{"formula": "NbW2ReS8", "sg": "Pmm2", "case": "ε_biax = -1.6% in the (010) plane", "xc": "rev-vdW-DF2", "calculated VBM–CBM gap [eV]": 0.00}
{"formula": "rutile GeO2", "xc": "HSE06+D3(BJ)", "calculated VBM–CBM gap [eV]": 3.06, "expt.": "band gap 4.68 eV (rutile)"}